{"compound": "ZnS2", "space_group": "Pa-3", "method": "OFR2", "unit cell dimension a [angstrom]": 5.911, "measured": "a = 5.954 Å (pyrite, synthesized under high pressure)"}